We ran r2SCAN meta-GGA on K3TmSi2O7 in P6_3/mcm and found that its average electron effective mass is 0.57 m_0.
We ran r2SCAN+rVV10 on CuInSiSe4 in I-4 and found that its average electron effective mass is 0.21 m_0.
We ran r2SCAN+rVV10 on Rb2HgCl4 in P2_1/m and found that its average electron effective mass is 0.70 m_0.
When K3PmY2Te6 in C2/m is calculated with r2SCAN+rVV10, the average electron effective mass is 0.50 m_0.
When Y5Co2O12 in P1 is calculated with r2SCAN+U, the average electron effective mass is 39.00 m_0.
When C3H8NNaO6S in P2_1/c is calculated with r2SCAN+rVV10, the average electron effective mass is 17.00 m_0.
When C3H10NI in P21/m is calculated with r2SCAN+rVV10, the average electron effective mass is 1.10 m_0.
We ran r2SCAN+rVV10 on C9H8O2S in P2_1 and found that its average electron effective mass is 3.70 m_0.
We ran r2SCAN+U on Mn3FeSn2(PO4)6 in P1 and found that its average electron effective mass is 5.20 m_0.
When Li2BaThBr8 in P2/m is calculated with r2SCAN+rVV10, the average electron effective mass is 18.00 m_0.
We ran r2SCAN+rVV10 on Tl3DyBi2S6 in C2/m and found that its average electron effective mass is 0.28 m_0.
When C13H11NOS in P2_1 is calculated with r2SCAN+rVV10, the average electron effective mass is 4.10 m_0.
When CaIr2O6 in P-31m is calculated with HSE06 hybrid DFT, the average electron effective mass is 8.90 m_0.
When Ra2AcBiO6 in R-3 is calculated with r2SCAN meta-GGA, the average electron effective mass is 0.49 m_0.
We ran r2SCAN meta-GGA on KZrF5 in P-1 and found that its average electron effective mass is 16.00 m_0.
When InAsS4 in I-4 is calculated with r2SCAN+rVV10, the average electron effective mass is 0.87 m_0.